Simulation summary

## α-cristobalite SiO<sub>2</sub>(101) with a single-silanol surface concentration of 4.9 × 10¹⁴ cm⁻², reaction Mg-O-H* + TiCl4 → Mg-O-TiCl3* + HCl (next cycle's ligand exchange; following O-H* + MgCp2 → O-Mg(C5H5)* + CpH and then O-Mg(C5H5)* + H2O → O-Mg(OH)* + CpH; the grafted Mg is bonded to two O and one OH of the surface), cell area 1.63 nm²
rev-vdW-DF2//r2SCAN+rVV10 results
remark: not checked against measurements; includes a rearrangement of the surface; other bonds change too; the reference surface relaxed to a lower form; the starting fragment isn't quite the equation's
reactant adsorption energy (negative if bound): -1.11 eV

## Ge(111), with one H on each top Ge atom, etch step (*Ge)2Ge(OH)2 + H2O(g) → (*Ge)Ge(OH)3 + *GeH (H2O breaking the Ge-Ge back bond; once the site has reacted with 1 H2O), 1.25 nm² cell
r2SCAN+rVV10 results
remark: not checked against measurements
reactant adsorption energy (negative if bound): -0.49 eV
E(product) − E(separated reactants): 0.20 eV

## clean Si(111)-2×2 with adatoms, reaction GeH3SiH3(g) → GeH2SiH3* + H* (dissociative adsorption; GeH2SiH3 goes to the Si adatom and H to the Si rest atom) at an adatom and the nearest rest atom (bare Si and bare Si), 1.54 nm² cell
RPBE//r2SCAN+rVV10 results
remark: not checked against measurements
adsorption energy before reaction (negative if bound): 0.17 eV
energy of the product relative to the separated reactants: -1.50 eV

## amorphous Si3N4 with 4.3 NH2 and 4.3 NH per nm², reaction NH2* + H2S → SH* + NH3 (surface group's replacement), cell area 1.16 nm²
HSE06-D3(BJ)//r2SCAN+rVV10 results
remark: not checked against measurements; one patch of a glass that a learned potential made
reactant adsorption energy (negative if bound): -0.61 eV
E(separated products) − E(separated reactants) at the best site found: -0.30 eV